Calculated properties

The vacancy–Al complex (V$_\text{C}$–Al$_\text{Si}$) in 4H-SiC (h site of C, k site of Si, net magnetization 0 μB in the +1 charge state and 1 μB in the 0 charge state, +1 charge state in a metastable structure) was studied in HISS (remark: this method missed its lab check), where its donor level (+1/0) above E$_{v}$ equals 2.29 eV and its donor level (+1/0) below E$_{c}$ equals 1.39 eV. Ti substituting for La in A-La$_{2}$O$_{3}$ (spin state with total moment 1 μB for defect charge 0 and 0 μB for defect charge -1, metastable form of the defect at charge 0) was studied in r²SCAN (remark: the spin is unsure; one vibration describes it poorly; such values missed their lab check), where its Huang-Rhys parameter for charge state 0, from the relaxed geometry of charge state -1 equals 37, its accepting-mode phonon energy ħΩ for charge state 0, along the 0/-1 configuration coordinate equals 23 meV and its accepting-mode phonon energy ħΩ for charge state -1, along the 0/-1 configuration coordinate equals 17 meV. Within PBEsol on HSE06 geometries, Te substituting for O in c-In$_{2}$O$_{3}$ (charge +1, spin 1/2, about C1 symmetry, nucleus: In with 6 O at 2.13 to 2.22 Å, 5.51 Å from the atom with the most spin) (remark: this charge is never the stable one; the isotropic part lacks core polarization) is found to have an A$_{iso}$(¹¹⁵In) of 100 MHz and a b(¹¹⁵In) (A∥ = a + 2b) of 1.50 MHz. gaseous RhMe(CO)3 (name: tricarbonyl(methyl)rhodium) was studied in binary-encounter-Bethe (BEB) theory on G0W0 levels//ωB97X-D3(BJ) (remark: not checked against measurements), where its total ionisation cross section σ$_{ion}$ for 10 eV electrons equals 0.373 Å², its total ionisation cross section σ$_{ion}$ for 12 eV electrons equals 1.39 Å², its total ionisation cross section σ$_{ion}$ for 15 eV electrons equals 3.03 Å², its total ionisation cross section σ$_{ion}$ for 20 eV electrons equals 6.49 Å², its total ionisation cross section σ$_{ion}$ for 30 eV electrons equals 12.2 Å² and its total ionisation cross section σ$_{ion}$ for 50 eV electrons equals 17.1 Å². XeF$_{2}$ adsorbate on F-modified α-cristobalite SiO$_{2}$(101) (F: 4.9 nm⁻²) (adsorbed as the whole molecule, 0.61 per square nanometre) was studied in RPBE-D3//r²SCAN+rVV10 (remark: not checked against measurements), where its E$_{ad}$ (negative values indicate attraction to the surface) equals -0.24 eV. Within r²SCAN, GaN (P63mc) with Y on 1.39% of the Ga sites (6.1×10²⁰ cm⁻³) (periodic array of neutral dopants, at the undoped r2SCAN lattice, no spin-orbit coupling) (remark: not checked against measurements) is found to have a ratio of doped to pristine conduction band velocity where E$_{F}$ would lie with one electron per dopant, corrected for the array's zone folding of 1, a fraction of spectral weight remaining in the unfolded conduction band at the one-electron-per-dopant filling level of 98 %, a site-projected CB weight on Y (at the filling level for 1 electron/dopant) of 0.5 % and a CB weight on replaced host atom (undoped, at E$_{F}$ for n = N$_{dopant}$) of 0.5 %. Within optB88-vdW//rev-vdW-DF2, the reaction CH3CH(CH3)OH* → CH3CH(CH2)OH* + H* on Rh(111) precovered with 2.5 Me-amd per nm² (1.57 nm² cell, Me-amd: N,N'-dimethylacetamidinate) (remark: the same calculation in rev-vdW-DF2 missed its lab check on clean surfaces' barriers; it binds differently on the clean surface; the clean surface's cell may differ in width) is found to have a transition-state energy relative to that on the clean surface, both referenced to the gas phase of 0.02 eV. Within HSE, Ga on Si's site near the interface of Si3N4 on the polar faces of GaN (1.7 Å into the amorphous Si3N4 from interface 1, the Ga face, (0001), of GaN against Si3N4, at a site bonded to 4 N) (remark: one site in one model; involves a charge at which the stack's own anions bond to each other; this method missed its lab check) is found to have a disproportionation energy U_eff for 2 D^q → D^(q+1) + D^(q−1), q = 0 of 0.43 eV. Within PBEsol on HSE06 geometries, the Zr–Zr complex (Zr$_\text{Al}$–Zr$_\text{Al}$) in alpha-Al$_{2}$O$_{3}$ [R$\bar{3}$c] (charge +1, spin 1/2, about D3 symmetry, nucleus: Al with 6 O at 1.81 to 2.00 Å, 2.93 Å from the atom with the most spin, mean of 6 alike) is found to have a quadrupole coupling constant C$_{Q}$(²⁷Al) of 2.43 MHz and a N↑ − N↓ in the atom's Voronoi cell of 0.002 electrons. Within HISS, N substituting for O in ordered Hf$_{0.5}$Zr$_{0.5}$O$_{2}$ [Pc] (O site, CN = 2 Hf + 2 Zr, ⟨d⟩ = 2.19 Å, M = 1 μB (q = +6) and 0 μB (q = +5)) (remark: it has rearranged away from the named sites; one charge is never the lowest (negative U); an unsure charge correction; a lower structure may be missing; the host also self-traps holes; such barriers missed their lab check, and real ones can be far lower) is found to have a classical hole-capture energy barrier from the crossing of the configuration-coordinate curves, initial charge +5 of 0.13 eV. the reaction ZrCpCl* → ZrCl* + (Cp)* on Al-terminated D023-ZrAl3(110) was studied in harmonic transition-state theory on r²SCAN+rVV10//rev-vdW-DF2 (remark: the same calculation in rev-vdW-DF2 missed its lab check on barriers; a much lower path may exist; DFT didn't follow the whole path), where its log10 k$_{f}$(200 °C) in s⁻¹ equals -6.0, its log10 k$_{f}$(300 °C) in s⁻¹ equals -2.5, its log10 k$_{f}$(400 °C) in s⁻¹ equals -0.1 and its log10(k$_{rev}$/s⁻¹) at 300 °C, per site at unit coverages equals 7.1. Within HSE, Li substituting for Al in wurtzite AlN [P6$_{3}$mc] (charge +1, spin 3/2, about C3v symmetry, nucleus: Li with 4 N at 2.01 to 2.10 Å, part of the defect, 2.09 Å from the atom with the most spin) is found to have a smallest-magnitude principal value of the ⁷Li hyperfine tensor of -0.91 MHz, a ⁷Li principal hyperfine coupling constant of intermediate magnitude of -0.91 MHz and an A(⁷Li) principal value (largest in magnitude) of -4.14 MHz. Within r²SCAN, Ca on Be's site next to a vacancy of Be in wurtzite BeO [P63mc] (in the lowest form on its migration path) (remark: a rival form or path lies close; not checked against measurements) is found to have a lowest principal value of the defect elastic dipole, q = -2, Fermi energy at the valence-band maximum (expansion positive) of 15.6 eV, a middle principal elastic dipole moment at charge -2, Fermi level at VBM (sign convention: positive expands the crystal) of 30.4 eV and a largest eigenvalue of the defect force-dipole tensor at charge -2, with the Fermi level at the valence band edge (positive when the defect expands the lattice) of 37.1 eV. Zn_5 on fully CH$_{3}$-terminated Si(111) (one CH$_{3}$ on each top Si atom) (putative global minimum, unreacted with the surface) was studied in GGA-PBEsol (remark: the same calculation in r2SCAN+rVV10 missed its lab check), where its energy per atom to break the cluster up completely into isolated adatoms on the surface equals 0.36 eV, its E$_{detach}$ (one atom to an isolated adatom) equals 0.33 eV, its energy per atom above the bulk-metal reference equals 1.18 eV, its E$_{b}$/n relative to isolated gas-phase atoms (positive = bound) equals 0.40 eV and its energy to split into supported clusters of 3 and 2 atoms equals 1.07 eV. the aqueous cleavage of the Si-N bond of Si(CH2SiH3)(OH)2-NHSiH3 (a cluster model of SiCN) by F⁻ with NH4⁺ (3 further explicit waters, etchant at 1 mol/L, its parts already together, associative path) was studied in ωB97M-V/SMD//B3LYP-D4 (remark: this method missed its lab check), where its ΔG$_{PC}$ relative to isolated reactants (T = 25 °C) equals -5.3 kJ mol⁻¹. Within optB88-vdW//rev-vdW-DF2, CHCHCH(ads) on Ni$_{2}$Al$_{3}$(10$\bar{1}$1) with Al termination (remark: the same calculation in rev-vdW-DF2 missed its lab check) is found to have an energy of formation from CH$_{4}$(g) and H$_{2}$(g) of 2.23 eV. Within r²SCAN+rVV10, the ligand transfer F* + AlCl(CH3)2 → Cl* + AlF(CH3)2, which hands Cl to a top Sc atom (originally bonded to 5 F; already with 1 Cl in place of as many F) on 5-fold site on the ScF$_{3}$(100) surface (A = 1.62 nm² per surface cell) (remark: this method missed its lab check on barriers; a higher saddle may lie on the way; a lower path may exist; other bonds change too; the saddle covers only part of the step; the saddle may be that of another motion) is found to have a ΔE‡ relative to the adsorbed state of 0.98 eV, a relative energy of the transition state, with the separated reactants as zero of -1.26 eV and a reverse barrier from the adsorbed products of 0.49 eV. a free-standing (001) film of 6 cation layers cut from polar orthorhombic (Pca21) ZrO2 (polar axis c, 1×2 cell, with 2 × (OH⁻ added on the positive face and H⁺ added on the negative face), doped with 2 Lu for Zr and 1 O vacancy per 53 Å² cell, dopants in the outermost cation layer at the polarization's negative face) was studied in r²SCAN+rVV10 (remark: not checked against measurements), where its solution energy of lutetium for host + bixbyite Lu$_{2}$O$_{3}$ → Lu-doped host + monoclinic ZrO$_{2}$ equals -0.149 eV per Lu. Within binary-encounter-Bethe (BEB) theory on G0W0 levels//ωB97X-D3(BJ), gaseous ScMe2 (name: dimethylscandium) (remark: not checked against measurements) is found to have an electron-impact ionisation rate coefficient for Maxwellian electrons at kT = 2 eV of 1.3e-15 m³/s, an electron-impact ionisation rate coefficient for Maxwellian electrons at kT = 3 eV of 6.2e-15 m³/s, an electron-impact ionisation rate coefficient for Maxwellian electrons at kT = 5 eV of 2.7e-14 m³/s and an electron-impact ionisation rate coefficient for Maxwellian electrons at kT = 10 eV of 1.1e-13 m³/s. gaseous MnCp(CO)(CNMe) (name: carbonyl(cyclopentadienyl)(methyl isocyanide)manganese) was studied in ωB97M-V//ωB97X-D3(BJ) (remark: a ground state's spin is unsure), where its spin multiplicity of the ground state equals 3. a Ga vacancy near the interface of amorphous Al2O3 on amorphous InGaZnO4 (2.2 Å into the amorphous InGaZnO4 from interface 1) was studied in TASK (remark: one site in one model; a metastable level in HSE06; an unsure charge correction; the same calculation in HSE06 missed its lab check), where its Fermi level above the amorphous InGaZnO$_{4}$ VBM at which charge states -1 and -2 have equal formation energy equals 1.10 eV. gaseous CFBr2 (name: dibromofluoromethyl radical) was studied in G0W0@ωB97X-D3(BJ)//ωB97X-D3(BJ) (remark: not checked against measurements), where its binding energy of occupied level 7, counted from the highest, with levels of like energy grouped equals 13.2 eV, its binding energy of occupied level 8, counted from the highest, with levels of like energy grouped equals 13.6 eV, its binding energy of occupied level 9, counted from the highest, with levels of like energy grouped equals 13.9 eV, its binding energy of occupied level 10, counted from the highest, with levels of like energy grouped equals 16.8 eV, its binding energy of occupied level 11, counted from the highest, with levels of like energy grouped equals 17.4 eV and its binding energy of occupied level 12, counted from the highest, with levels of like energy grouped equals 17.8 eV. Within HSE, Re substituting for Ga in wurtzite GaN (charge +3, spin 1/2, about Cs symmetry, nucleus: Ga with 4 N at 1.92 to 2.08 Å, 3.28 Å from the atom with the most spin, mean of 2 alike) is found to have a ⁶⁹Ga quadrupole coupling constant of 41.5 MHz, an asymmetry parameter η of 0.05, a N↑ − N↓ in the atom's Voronoi cell of 0.011 electrons, an atomic s spin population ρ$_{s}$ (PAW sphere) of 0.002 electrons, a local p-channel spin population (PAW-sphere projection) of 0.008 electrons and a d-projected spin magnetization within the atom's PAW sphere of 0.002 electrons. W substituting for Hf in polar orthorhombic HfO$_{2}$ [Pca2$_{1}$] (total spin moment of 0 μB in the -4 charge state and 1 μB in the -5 charge state) was studied in HSE (remark: one charge is never the lowest (negative U); an unsure charge correction; the host itself traps this carrier about as well), where its transition level (-4/-5) above E$_{v}$ equals 5.86 eV and its transition level (-4/-5) below E$_{c}$ equals 0.23 eV. A Si atom (bonded to 2 N at 1.74 to 1.76 Å and 2 Si at 2.29 to 2.43 Å; 1.0 Å from the defect's centre; 2.6 Å into the amorphous Si2N2O from the interface) at an N vacancy (charge -1; 3.2 Å into the amorphous Si2N2O from the interface) in a stack of Si(001)–Si$_{2}$N$_{2}$O interface was studied in PBEsol ΔSCF on HSE06 geometries (remark: atoms' shifts narrowly missed their lab check; one small model of the interface; the frozen core made Si's shifts 12% too large in test molecules), where its defect-induced shift in the Si 2p binding energy of the same atom equals -1.25 eV, its Si 2p chemical shift due to initial-state effects, relative to the same atom in the defect-free system equals -0.94 eV and its final-state contribution to the Si 2p core-level shift relative to the same atom without the defect equals -0.31 eV. Within r²SCAN, CaAg2 [Imma] (remark: not checked against measurements) is found to have a λ of 0.191, an electron–phonon transport coupling parameter λ$_{tr}$ for current along a of 0.170, a transport electron-phonon coupling constant λ$_{tr}$ along b of 0.203, a c-axis transport electron–phonon coupling constant of 0.176 and an ω$_{ln}$ (log-averaged phonon frequency) of 8.98 meV. Within HSE06 on r²SCAN geometries, a Zn atom (bonded to 4 O at 1.93 to 2.12 Å) in amorphous 1:2:1 indium-gallium-zinc oxide (melt-quench model no. 6, without defects) (remark: such values missed their lab check; a learned potential made the glass) is found to have a ⁶⁷Zn quadrupolar coupling constant C_Q of 41.5 MHz. Within r²SCAN, an O atom (bonded to 2 In and 2 Ga; 2.86 Å from the defect) at an O vacancy with one H 4.1 Å away (charge -1; as H on metal; the missing O was bonded to 3 In and 1 Ga; the metals nearest to the vacant site are In at 1.6 Å, In at 1.7 Å, In at 2.5 Å, In at 3.3 Å and In at 3.4 Å) in amorphous 4:1:1 indium-gallium-zinc oxide (remark: such values missed their lab check; a learned potential made the glass; it may ionize in a larger cell; metals trap two of the electrons, and in HSE06 such forms are almost never as stable as charge +1) is found to have a nuclear quadrupole coupling constant C_Q of ¹⁷O of 3.81 MHz and an electric field gradient asymmetry parameter of 0.42. C substituting for O in baddeleyite (ZrO$_{2}$) (at the O site with 3 Zr neighbors (average distance 2.09 Å), spin moment 2 μB in the +2 charge state and 1 μB in the +1 charge state, with the +2 charge state in a metastable structure) was studied in r²SCAN (remark: one charge is never the lowest (negative U); the host also self-traps holes; such energies were too low in their lab check), where its vertical emission energy for radiative capture of a hole by the defect in charge state +1 equals 1.05 eV and its vertical photoionization energy for hole emission from charge state +2 equals 2.87 eV. Within transition-state theory on HSE06-D3(BJ)//r²SCAN+rVV10, the etch step (*Ge)2(*GeH)Ge(OH) + H2O(g) → (*Ge)(*GeH)Ge(OH)2 + *GeH (H2O breaking the Ge-Ge back bond) on dimerized Ge(100)-(2×1) with one OH at the same end of every dimer in the row and one H at the opposite end (at the Ge coordinated before reaction to one O (1.80 Å) and three Ge (2.44, 2.45, 2.52 Å), the 2.45 Å bond breaking, 1.28 nm² cell) (remark: r2SCAN+rVV10 missed its lab check on barriers) is found to have a log10 of the forward rate per vacant site (s⁻¹) from the gas at a reactant partial pressure of 1 Torr and 25 °C of -16.2, a log10 of the forward rate per vacant site (s⁻¹) from the gas at a reactant partial pressure of 1 Torr and 250 °C of -8.3, a log10 of the forward rate per vacant site (s⁻¹) from the gas at a reactant partial pressure of 1 Torr and 600 °C of -4.0, a log10 of the forward rate constant (s⁻¹) at 25 °C, starting from the adsorbed reactant of -16.0, a log10 of the forward rate constant (s⁻¹) at 250 °C, starting from the adsorbed reactant of -3.9 and a log10 of the forward rate constant (s⁻¹) at 600 °C, starting from the adsorbed reactant of 2.6. Randomly distributed Cu_W substitutional defects in cubic W [Im$\bar{3}$m] (c = 3.0/100 per lattice site, no phonons, direction-averaged) was studied in PBEsol + Kubo-Greenwood (remark: spin-orbit coupling, which is left out, would probably raise it), where its electrical resistivity in the T → 0 limit equals 22.9 uOhm cm and its residual electrical resistivity normalized by defect concentration equals 7.6 μΩ cm per % of sites. Ag impurity in orthorhombic RhSi [Pnma] (rich limits from the elemental reference phases or the onset of spontaneous vacancy formation, neglecting secondary compound phases) was studied in optB86b-vdW on r²SCAN geometries (remark: the same calculation in r2SCAN missed its lab check), where its Rh-rich equilibrium activation enthalpy of diffusion via V_Si, with its most stable site as the zero of energy equals 1.89 eV and its equilibrium E$_{a}$ for Si-vacancy-assisted diffusion from the ground-state site, Si-rich equals 6.17 eV.